DFT results

Formula & Symmetry & expt. & Method & Result \\
\hline
rock-salt GeS & Fm-3m & GeS (amorphous): density 3.31 g/cm³ (freshly precipitated powder) & r2SCAN meta-GGA & crystallographic density D$_{x}$ 4.441 g cm⁻³; mean NN distance 2.695 Å; a-axis length 5.390 Å; mean bond length between the S site and its 6 nearest neighbours 2.695 Å \\
orthorhombic B$_{4}$N$_{3}$As & Amm2 & - & r2SCAN+rVV10 & crystallographic density D$_{x}$ 3.022 g cm⁻³; mean NN distance 1.546 Å; a-axis length 2.714 Å; b 13.51 Å; unit-cell edge length c 9.601 Å; mean bond length between the As site and its 3 nearest neighbours 1.753 Å \\